First-principles data

When an In atom (neighbours O at 2.08, 2.09, 2.10, 2.20 and 2.32 Å; nearest metal In at 3.10 Å; 2.28 Å from the defect) at an O vacancy (charge +1; the missing O was bonded to 1 In, 2 Ga and 1 Zn; nearest metals Ga at 1.8 Å, Zn at 2.1 Å, In at 2.3 Å, Ga at 2.3 Å and Ga at 3.4 Å) in glassy InGaZnO4 is calculated with LAK on r2SCAN geometries (remark: a learned potential made the glass; it may ionize in a larger cell; this form is never the stable one in HSE06), the net s spin on the atom (in its PAW sphere) is 0.012 electrons, the net p spin on the atom (in its PAW sphere) is 0.006 electrons and the net d spin on the atom (in its PAW sphere) is 0.006 electrons.